Within HSE06 ΔSCF on r²SCAN+rVV10 geometries, a surface Zn atom (bonded to 2 O and F, and to 2 F of the adsorbate; 2.5 Å below the adsorbate-free surface's top heavy atom) beside reacted NF3 (split into NO (with O from the slab, with no bond to the surface) and 3 × F (on Zn)) on wurtzite ZnO(10-10) fluorinated to 11.9 F/nm² (surface coverage 0.75 nm⁻²) (remark: its lab check passed, but had no case like this; the surface is metastable, as it has a lower form; its calibration, in a metal, may not carry over; other products may be lower) is found to have a BE(Zn 2p3/2) relative to E_vac of the surface prior to adsorption (single-line experimental calibration) of 1028.94 eV.
Within HSE06 ΔSCF on r²SCAN+rVV10 geometries, a Zn atom (bonded to 4 O of the surface) of the adsorbed product of the step O-H* + O-ZnEt* → (O)2Zn* + C2H6 (earlier: ZnEt2 binds at O-H and loses Et as C2H6) on β-phase Ga2O3 (010) facet with a hydroxyl layer of 5.8 terminally bound and 5.8 bridge-bonded OH per nm² (surface coverage 0.73 nm⁻²) (remark: its lab check passed, but had no case like this; its calibration, in a metal, may not carry over; the product may have lower forms) is found to have a BE(Zn 2p3/2) relative to E_vac of the surface prior to adsorption (single-line experimental calibration) of 1027.20 eV.